Formula	Symmetry	System	Theory	Remark	Result
low quartz (silicon dioxide)	-	gallium atom occupying a silicon lattice site next to a boron atom occupying a silicon lattice site, global-minimum configuration found for each charge state	r2SCAN meta-GGA	the supercell may bias an open shell's anisotropy; not checked against measurements	slope of the formation energy with tensile biaxial strain in the (001) plane (charge -1, Fermi level at the valence band top) 6 meV/%; slope of the formation energy with tensile strain under uniaxial stress along [100] (charge -1, Fermi level at the valence band top, minimum over orientations) -22 meV/%; slope of the formation energy with tensile strain under uniaxial stress along [100] (charge -1, Fermi level at the valence band top, maximum over orientations) 30 meV/%
rutile germanium oxide	-	aluminum atom occupying a germanium lattice site next to an aluminum atom occupying a germanium lattice site, global-minimum configuration found for each charge state	HSEsol	the supercell may bias an open shell's anisotropy; not checked against measurements	slope of the formation energy with tensile biaxial strain in the (001) plane (charge 0) -21 meV/%; slope of the formation energy with tensile strain under uniaxial stress along [100] (charge 0) -5 meV/%
bixbyite In2O3	Ia-3	N on O's site next to Ti on In's site, in its lowest form at each charge	r2SCAN meta-GGA	the supercell may bias an open shell's anisotropy; not checked against measurements	slope of the formation energy with tensile biaxial strain in the (001) plane (charge +3, Fermi level at the valence band top, minimum over orientations) -85 meV/%; slope of the formation energy with tensile biaxial strain in the (001) plane (charge +3, Fermi level at the valence band top, maximum over orientations) 26 meV/%; slope of the formation energy with tensile strain under uniaxial stress along [110] (charge +3, Fermi level at the valence band top, minimum over orientations) -33 meV/%; slope of the formation energy with tensile strain under uniaxial stress along [110] (charge +3, Fermi level at the valence band top, maximum over orientations) 19 meV/%
ordered Hf₀.₅Zr₀.₅O₂	Pc	titanium atom occupying a hafnium lattice site next to a lanthanum atom occupying a zirconium lattice site, chemically ordered alloy, most stable configuration at every charge state	HSE06 hybrid DFT	the supercell may bias an open shell's anisotropy; not checked against measurements	slope of the formation energy with tensile biaxial strain in the (001) plane (charge -2, Fermi level at the valence band top) -215 meV/%; slope of the formation energy with tensile strain under uniaxial stress along [100] (charge -2, Fermi level at the valence band top) -27 meV/%
β-gallia	C2/m	lithium atom occupying a gallium lattice site next to an iron atom occupying a gallium lattice site, global-minimum configuration found for each charge state	r2SCAN meta-GGA	the supercell may bias an open shell's anisotropy; not checked against measurements	slope of the formation energy with tensile biaxial strain in the (001) plane (charge 0) 25 meV/%; slope of the formation energy with tensile strain under uniaxial stress along [100] (charge 0) 21 meV/%
α-aluminium oxide	-	interstitial rhodium atom, global-minimum configuration found for each charge state	DD-r²SCAN	the supercell may bias an open shell's anisotropy; not checked against measurements	slope of the formation energy with tensile biaxial strain in the (001) plane (charge +2, Fermi level at the valence band top) -151 meV/%; slope of the formation energy with tensile strain under uniaxial stress along [100] (charge +2, Fermi level at the valence band top, minimum over orientations) -82 meV/%; slope of the formation energy with tensile strain under uniaxial stress along [100] (charge +2, Fermi level at the valence band top, maximum over orientations) -38 meV/%
hafnium orthosilicate	I4₁/amd	antisite silicon on the hafnium sublattice next to a fluorine atom occupying an oxygen lattice site, global-minimum configuration found for each charge state	r2SCAN meta-GGA	the supercell may bias an open shell's anisotropy; not checked against measurements	slope of the formation energy with tensile biaxial strain in the (001) plane (charge 0) -1 meV/%; slope of the formation energy with tensile strain under uniaxial stress along [100] (charge 0, minimum over orientations) -39 meV/%; slope of the formation energy with tensile strain under uniaxial stress along [100] (charge 0, maximum over orientations) 38 meV/%
rutile stannic oxide	P4₂/mnm	mercury atom occupying a tin lattice site, global-minimum configuration found for each charge state	r2SCAN meta-GGA	the supercell may bias an open shell's anisotropy; not checked against measurements	slope of the formation energy with tensile biaxial strain in the (001) plane (charge 0) -45 meV/%; slope of the formation energy with tensile strain under uniaxial stress along [100] (charge 0) -9 meV/%